A nearest-neighbor V_Hf–V_O pair in ferroelectric orthorhombic hafnium oxide (charge -3, spin 1/2, on the O site with 3 Hf at a mean 2.10 Å, about C1 symmetry, nucleus: O with 4 Hf at 2.12 to 2.24 Å, 2.24 Å from the atom with the most spin) was studied in HSE06 hybrid DFT (remark: the electron may be partly the host's own), where its l = 1 component of the spin population in the atom's PAW sphere equals 0.005 electrons.
Within HSE06 hybrid DFT, a nearest-neighbor F_O–P_Si pair in alpha-quartz silica (charge -1, spin 1/2, about C1 symmetry, nucleus: O with 2 Si at 1.59 to 1.71 Å, 2.98 Å from the atom with the most spin) (remark: this charge is never the stable one) is found to have a l = 1 component of the spin population in the atom's PAW sphere of 0.011 electrons.
Within HSE06 hybrid DFT, the Ag_Zn defect in wurtzite zinc oxide (charge 0, spin 1/2, about C3v symmetry, nucleus: O with 3 Zn at 1.93 to 1.95 Å and 1 Ag at 2.21 Å, 2.21 Å from the atom with the most spin, mean of 3 alike) is found to have a l = 1 component of the spin population in the atom's PAW sphere of 0.053 electrons.
Within HSE06 hybrid DFT, the N_O defect in monoclinic zirconia (space group P2_1/c, No. 14) (charge 0, spin 1/2, on the O site with 3 Zr at a mean 2.09 Å, about C1 symmetry, nucleus: O with 3 Zr at 2.05 to 2.16 Å, 2.83 Å from the atom with the most spin) (remark: this charge is never the stable one) is found to have a l = 1 component of the spin population in the atom's PAW sphere of 0.025 electrons.
The V_Si defect in β-silicon nitride (space group P6_3/m, No. 176) (charge 0, spin 1, about Cs symmetry, nucleus: N with 3 Si at 1.74 Å, 2.79 Å from the atom with the most spin, mean of 2 alike) was studied in HSE06 hybrid DFT, where its l = 1 component of the spin population in the atom's PAW sphere equals 0.021 electrons.
Within HSE06 hybrid DFT, Cu on Ti's site in anatase TiO2 (space group I41/amd) (charge +1, spin 2, about Cs symmetry, nucleus: O with 2 Ti at 1.89 to 1.96 Å and 1 Cu at 1.95 Å, 1.95 Å from the atom with the most spin, mean of 2 alike) (remark: a lower, rearranged state exists) is found to have a l = 1 component of the spin population in the atom's PAW sphere of 0.135 electrons.
Within HSE06 hybrid DFT, a nearest-neighbor V_Ga–H_i pair in wurtzite gallium nitride (space group P6_3mc, No. 186) (charge -1, spin 1/2, about C1 symmetry, nucleus: N with 3 Ga at 1.93 to 1.94 Å, with the most spin) is found to have a l = 1 component of the spin population in the atom's PAW sphere of 0.537 electrons.
Within HSE06 hybrid DFT, a nearest-neighbor Al_Ga–F_i pair in IGZO (space group P2/m, No. 10) (Ga and Zn ordered in rows, charge +2, spin 3/2, about C1 symmetry, nucleus: O with 1 Ga at 1.84 Å and 1 Al at 1.96 Å, 3.74 Å from the atom with the most spin) is found to have a l = 1 component of the spin population in the atom's PAW sphere of 0.551 electrons.
Within HSE06 hybrid DFT, the B_Si defect in disilicon dinitride oxide (space group Cmc2_1, No. 36) (charge +1, spin 1, about C1 symmetry, nucleus: N with 1 B at 1.63 Å and 2 Si at 1.82 Å, with the most spin) is found to have a l = 1 component of the spin population in the atom's PAW sphere of 0.531 electrons.
C on Al's site in wurtzite AlN (space group P63mc) (charge -2, spin 1/2, about Cs symmetry, nucleus: N with 1 C at 1.53 Å and 3 Al at 1.88 to 1.95 Å, 1.53 Å from the atom with the most spin, mean of 2 alike) was studied in HSE06 hybrid DFT (remark: this charge is never the stable one), where its l = 1 component of the spin population in the atom's PAW sphere equals 0.025 electrons.
Within HSE06 hybrid DFT, a nearest-neighbor Ge_Al–V_O pair in α-alumina (charge -2, spin 1/2, about C1 symmetry, nucleus: O with 4 Al at 1.84 to 2.19 Å, 3.3 Å from the atom with the most spin) is found to have a l = 1 component of the spin population in the atom's PAW sphere of 0.020 electrons.
N on O's site next to N on O's site in bixbyite In2O3 (space group Ia-3) (charge +3, spin 1/2, about C1 symmetry, nucleus: N with 1 N at 1.18 Å and 2 In at 2.34 to 2.45 Å, part of the defect, 1.18 Å from the atom with the most spin) was studied in HSE06 hybrid DFT, where its l = 1 component of the spin population in the atom's PAW sphere equals 0.257 electrons.
Within HSE06 hybrid DFT, a nearest-neighbor N_O–V_O pair in monoclinic gallium oxide (charge 0, spin 1/2, on the O site with 3 Ga at a mean 1.91 Å and the O site with 4 Ga at a mean 2.01 Å, about Cs symmetry, nucleus: O with 3 Ga at 1.83 to 1.94 Å, 4.3 Å from the atom with the most spin) (remark: this charge is never the stable one) is found to have a l = 1 component of the spin population in the atom's PAW sphere of 0.002 electrons.
Within HSE06 hybrid DFT, N on O's site in HfSiO4 (space group I41/amd) (charge +2, spin 1/2, about C1 symmetry, nucleus: O with 1 N at 1.41 Å, 1 Si at 1.77 Å and 2 Hf at 2.46 to 2.49 Å, 1.41 Å from the atom with the most spin) (remark: a lower, rearranged state exists) is found to have a l = 1 component of the spin population in the atom's PAW sphere of 0.044 electrons.
La on Hf's site in HfZrO4 (space group Pc) (polar orthorhombic phase, Hf and Zr in alternate (001) planes, charge +1, spin 1, about C1 symmetry, nucleus: O with 1 O at 2.08 Å, 1 Hf at 2.11 Å, 1 Zr at 2.12 Å and 1 La at 2.32 Å, 5.25 Å from the atom with the most spin) was studied in HSE06 hybrid DFT (remark: a lower, rearranged state exists; the defect's images may have set the spin's place), where its l = 1 component of the spin population in the atom's PAW sphere equals 0.464 electrons.